Computed values

solid Mn(C13H9)(CO)3 (C13H9 has SMILES c1ccc2c(c1)cc1cccc[c-]12), crystal of discrete molecules, P212121, 8 f.u. per primitive cell / rev-vdW-DF2 / average Mn–C bond length: 2.033 Å / shortest intermolecular d(O···H): 2.31 Å / shortest intermolecular d(C···H): 2.64 Å / shortest C···C contact between neighboring molecules: 3.22 Å / shortest intermolecular d(Mn···C): 4.36 Å